Calculated properties

formula  symmetry  theory  remark  B₂AsSb–B₂PSb mixing energy (P4̄m2 endmembers as reference) [meV/atom]
B₄AsPSb₂  P4̄2m, No. 111  DFT (LDA)  doubtful: it includes the strain energy of another functional's geometry  1.095